{"compound": "Ir-Ag-Zn compound Ir2AgZn5", "space_group": "I4/mmm", "method": "DFT-LDA", "density of states within about 0.2 eV of the Fermi level [states/eV per atom]": 0.379}
{"compound": "Rh-Pd-Zn compound RhPd4Zn5", "space_group": "P4/mmm", "system": "+1% uniaxial strain along [001]", "method": "vdW-DF2", "density of states within about 0.2 eV of the Fermi level [states/eV per atom]": 0.327, "energy relative to the unstrained cell [meV/atom]": 0.281, "uniaxial stress, positive in tension [GPa]": 0.749}
{"compound": "gallium gold telluride (GaAuTe2)", "space_group": "R-3m", "method": "HSE", "density of states within about 0.2 eV of the Fermi level [states/eV per atom]": 0.426, "mean Fermi velocity [10⁵ m/s]": 9.066}
{"compound": "BaLa2Se3", "space_group": "P-3m1", "method": "OFR2", "remark": "doubtful: the cell isn't fully relaxed", "density of states within about 0.2 eV of the Fermi level [states/eV per atom]": 0.442}
{"compound": "lanthanum copper oxide (LaCuO3)", "space_group": "Pm-3m", "method": "r²SCAN", "density of states within about 0.2 eV of the Fermi level [states/eV per atom]": 0.220}
{"compound": "Mn3Si (trimanganese silicide)", "space_group": "Pm-3n", "system": "on the lattice of Mo3Si", "method": "r2SCAN+SOC", "density of states within about 0.2 eV of the Fermi level [states/eV per atom]": 0.659, "largest spin moment on one atom [μB]": 3.660, "largest orbital moment on one atom, in size [μB]": 0.002, "experiment": "unstrained Mn3Si (DO3, Fm-3m): ordered moment 1.7 μB (for Mn, B site, neutron diffraction)"}
{"compound": "Co2HfSi2", "space_group": "I4/mmm", "system": "+3% uniaxial strain along [110]", "method": "r2SCAN+rVV10", "density of states within about 0.2 eV of the Fermi level [states/eV per atom]": 0.528}
{"compound": "scandium palladium antimonide (Sc2PdSb3)", "space_group": "P-4m2", "method": "optB88-vdW", "remark": "doubtful", "density of states within about 0.2 eV of the Fermi level [states/eV per atom]": 0.632}
{"compound": "barium tungsten titanium oxide (Ba2WTiO6)", "space_group": "Fm-3m", "method": "HSE", "density of states within about 0.2 eV of the Fermi level [states/eV per atom]": 0.249, "shear modulus (Hill average) [GPa]": 102.1, "Young's modulus (Hill average) [GPa]": 259.5, "Poisson's ratio (Hill average)": 0.270, "longitudinal speed of sound in a polycrystal [km/s]": 6.459, "transverse speed of sound in a polycrystal [km/s]": 3.624}
{"compound": "Mg-Ta-Co-Ga compound MgTaCo4Ga2", "space_group": "P4/mmm", "system": "+1.5% uniaxial strain along [110]", "method": "OFR2", "density of states within about 0.2 eV of the Fermi level [states/eV per atom]": 0.493, "spin polarisation near the Fermi level [%]": 63.50, "largest spin moment on one atom [μB]": 0.416}
{"compound": "titanium gallium bromide (TiGaBr6)", "space_group": "R-3", "method": "HSE", "density of states within about 0.2 eV of the Fermi level [states/eV per atom]": 0.221}
{"compound": "tungsten niobium vanadium carbide (WNbV2C3)", "space_group": "R3m", "method": "HSE", "density of states within about 0.2 eV of the Fermi level [states/eV per atom]": 0.391}
{"compound": "D022 NbPd3", "space_group": "I4/mmm", "system": "+1.2% biaxial strain in the (001) plane", "method": "DFT-LDA", "density of states within about 0.2 eV of the Fermi level [states/eV per atom]": 0.468, "mean Fermi velocity [10⁵ m/s]": 4.570, "energy relative to the unstrained cell [meV/atom]": 4.157, "mean in-plane stress, positive in tension [GPa]": 3.768}
{"compound": "Nb-Re compound Nb2Re7", "space_group": "P-3m1", "method": "sX-LDA", "density of states within about 0.2 eV of the Fermi level [states/eV per atom]": 0.722}
{"compound": "Cu-Sn compound CuSn3", "space_group": "Pm-3m", "system": "on the lattice of CuIn3", "method": "r²SCAN", "remark": "doubtful", "density of states within about 0.2 eV of the Fermi level [states/eV per atom]": 0.313, "mean Fermi velocity [10⁵ m/s]": 10.22}
{"compound": "Sc-Ti-In compound Sc2TiIn", "space_group": "P4/mmm", "system": "on the lattice of Sc2ZrIn", "method": "r²SCAN", "density of states within about 0.2 eV of the Fermi level [states/eV per atom]": 1.137, "mean Fermi velocity [10⁵ m/s]": 2.890, "shear modulus (Hill average) [GPa]": 33.55, "Young's modulus (Hill average) [GPa]": 84.39, "elastic constant C11 [GPa]": 107.0, "elastic constant C12 [GPa]": 14.88}
{"compound": "Mg-Ru-Cu compound Mg2RuCu", "space_group": "P4/mmm", "system": "+3% biaxial strain in the (110) plane, other dimensions held", "method": "HISS", "density of states within about 0.2 eV of the Fermi level [states/eV per atom]": 0.323, "mean Fermi velocity [10⁵ m/s]": 5.752, "energy relative to the unstrained cell [meV/atom]": 18.90, "mean in-plane stress, positive in tension [GPa]": 6.354}
{"compound": "Nb-Re-Mo compound Nb4ReMo", "space_group": "Cmmm", "system": "at 1.5 GPa", "method": "GGA-PBEsol", "density of states within about 0.2 eV of the Fermi level [states/eV per atom]": 0.560}
{"compound": "MgIrCuZn", "space_group": "Pmmm", "method": "GGA-PBEsol", "density of states within about 0.2 eV of the Fermi level [states/eV per atom]": 0.282, "mean Fermi velocity [10⁵ m/s]": 6.894}
{"compound": "GeMoSi3W", "space_group": "P4mm", "system": "+2.25% biaxial strain in the (001) plane, other dimensions held", "method": "LAK", "density of states within about 0.2 eV of the Fermi level [states/eV per atom]": 0.073}
{"compound": "La3BiSe2", "space_group": "P-3m1", "method": "HSE", "density of states within about 0.2 eV of the Fermi level [states/eV per atom]": 0.365}
{"compound": "silver manganese fluoride (AgMnF3)", "space_group": "Pm-3m", "method": "GGA-PBEsol", "density of states within about 0.2 eV of the Fermi level [states/eV per atom]": 0.206, "spin polarisation near the Fermi level [%]": 69.27, "shear modulus (Hill average) [GPa]": 17.11, "Young's modulus (Hill average) [GPa]": 48.07, "elastic constant C11 [GPa]": 123.8, "elastic constant C12 [GPa]": 64.12}
{"compound": "Np-Ni-In compound Np2Ni2In", "space_group": "P4/mbm", "system": "+3.6% uniaxial strain along [110], other dimensions held", "method": "GGA-PBEsol", "remark": "not the ground state", "density of states within about 0.2 eV of the Fermi level [states/eV per atom]": 3.265, "spin polarisation near the Fermi level [%]": 79.36, "largest spin moment on one atom [μB]": 3.259, "uniaxial stress, positive in tension [GPa]": 4.428}
{"compound": "strontium tin silicide (Sr4Sn3Si)", "space_group": "Pmm2", "system": "+1.5% uniaxial strain along [001]", "method": "TM", "density of states within about 0.2 eV of the Fermi level [states/eV per atom]": 0.465}
{"compound": "Ta2Fe3Al", "space_group": "P4/mmm", "method": "optB88-vdW", "density of states within about 0.2 eV of the Fermi level [states/eV per atom]": 0.682, "spin polarisation near the Fermi level [%]": 64.18, "largest spin moment on one atom [μB]": 0.974}
{"compound": "Pt3Al", "space_group": "Pm-3m", "system": "-2% biaxial strain in the (111) plane", "method": "v2-sregTM", "density of states within about 0.2 eV of the Fermi level [states/eV per atom]": 0.645, "mean Fermi velocity [10⁵ m/s]": 3.901}
{"compound": "niobium vanadium boride (NbVB6)", "space_group": "Cm", "system": "on the lattice of MnVB6", "method": "HSE", "density of states within about 0.2 eV of the Fermi level [states/eV per atom]": 0.111}
{"compound": "Ag-Cu compound AgCu8", "space_group": "P-31m", "system": "+1% uniaxial strain along [1-100]", "method": "TM", "remark": "doubtful: the k-mesh, or the interpolation on it, may be too coarse", "density of states within about 0.2 eV of the Fermi level [states/eV per atom]": 0.272}
{"compound": "TaNbN2", "space_group": "Cm", "system": "at 3 GPa", "method": "r²SCAN", "density of states within about 0.2 eV of the Fermi level [states/eV per atom]": 0.245}
{"compound": "Ti-Cd compound TiCd3", "space_group": "Pmmn", "method": "GGA-PBEsol", "density of states within about 0.2 eV of the Fermi level [states/eV per atom]": 0.902}
{"compound": "TaMo2S2Se4", "space_group": "P3m1", "method": "r2SCAN+rVV10", "density of states within about 0.2 eV of the Fermi level [states/eV per atom]": 0.284}
{"compound": "Pd-Cu compound PdCu8", "space_group": "I4/mmm", "system": "+2.4% uniaxial strain along [001]", "method": "PBEsol+SOC", "remark": "doubtful: the k-mesh, or the interpolation on it, may be too coarse", "density of states within about 0.2 eV of the Fermi level [states/eV per atom]": 0.289}